## corundum (Al2O3), vacancy on the Al sublattice, q = -3, defect density 1×10²⁰ cm⁻³, without phonon-carrier scattering, orientational average
r²SCAN + T-matrix and Boltzmann transport results
remark: this method missed its lab check on dopants that give free carriers; the defect's scattering is probably a little low; the change in the bonds probably reaches beyond the atoms calculated; a lower structure may have been missed; this charge state may not be the stable one
reduction of the lattice thermal conductivity at 300 K: 25 %
added thermal resistivity at 300 K: 8.3 m K/kW

## asymmetric 48° grain boundary (0 -1 0)/(3 -2 0) in δ-Ni2Si
r2SCAN results
remark: not checked against measurements; may depend on the cell's size
grain boundary energy: 0.95 J/m²

## ligand-exchange equilibrium [TaO(OH)3(H2O)2] + CH4N2O ⇌ [Ta(CH4N2O)(OH)5] + H2O in water, ligand, in any protonation state: urea
r²SCAN-D4/SMD//B3LYP-D4 with no outer waters results
remark: not checked against measurements, and ωB97M-V/SMD's mean absolute error on binding constants is 8.1 log units
log10 of the equilibrium constant at 25 °C: 2.6

## pristine Mo(110), reaction Ru(tmm)(CO)3 → C7H5O3Ru* + H* (by C-H scission; Ru(tmm)(CO)3 = tricarbonyl(trimethylenemethane)ruthenium) at a full inhibitor layer of butanal (bound by butanal → C4H7O* + ½ H2; 5.9 per nm²), less one molecule per cell,, 10 Pa gas pressure, 1.54 nm² cell
transition-state theory on optB88-vdW//r²SCAN+rVV10 results
remark: not checked against measurements; an unconfirmed saddle; the inhibitors move aside, over an unknown barrier; with estimated vibrations
log10 of the net rate per site in s⁻¹, ignoring competing reactions (150 °C): -19.8
log10 of the net rate per site in s⁻¹, ignoring competing reactions (250 °C): -16.6
log10 of the net rate per site in s⁻¹, ignoring competing reactions (350 °C): -14.4

## Si(001)-2×1 with adsorbed H on all spectator sites, band of the antisymmetric deformation of SiH3 bonded to Ge (2 modes per cell) at the reacting site after the step SiH3CH3(g) → SiH3* + CH3* (at neighbouring atoms of two dimers in one row (bare Ge and bare Ge)), in-plane cell area of 2.4 nm²
PBEsol results
remark: not checked against measurements; the product may have lower forms
infrared intensity (per cell, field normal to the surface): 1.9 km/mol

## monoclinic HfO2 in P21/c, Sn on Hf's site, charge +1, spin 1/2, about C1 symmetry, nucleus: O with 2 Hf at 2.05 to 2.08 Å and 1 Sn at 2.10 Å, 2.71 Å from the atom with the most spin
r²SCAN on HSE06 geometries results
quadrupole coupling eQVzz/h of ¹⁷O: -1.26 MHz
net spin on the atom (in its Voronoi cell): 0.062 electrons

## V_O defect in the interface region of HfO2 on Si(001), 4.2 Å from the lower Si(001) interface (interface 2) into the amorphous HfO2, bonded to 3 Hf atoms
HSE06 results
remark: one site in one model
net spin moment (charge state +1): 1 μB
shortest distance across the vacancy, Hf-Hf (charge state +1): 3.46 Å
largest Hirshfeld spin of one atom, on Hf (charge state +1): 0.31 μB

## a free-standing (011) film of 8 cation layers cut from polar orthorhombic (Pca21) Hf0.5Zr0.5O2, polar axis c, Hf and Zr in alternate planes, with 3 H2O taken up on each face and 1 × (H⁺ taken off on the positive face and H⁺ added on the negative face) per 37 Å² cell
one-shot HSE06 on r²SCAN+rVV10 orbitals and geometries results
remark: not checked against measurements; rough, as the bare film leaves this phase
energy change from the bare film (per cell, taking up H2O, negative if favorable): -5.965 eV